Calculations on Tiᵢ in 4H-SiC (4H polytype, charge +2, spin 1, about C3v symmetry, nucleus: C with 4 Si at 1.78 to 1.90 Å, 3.99 Å from the atom with the most spin, mean of 3 alike) with DFT-HSE06 yield an isotropic ¹³C hyperfine coupling a of 4.95 MHz, an axial ¹³C hyperfine coupling b (A∥ = a + 2b) of 0.70 MHz, a net spin on the atom (in its Voronoi cell) of 0.008 electrons, a net s spin on the atom (in its PAW sphere) of 0.001 electrons and a net p spin on the atom (in its PAW sphere) of 0.004 electrons.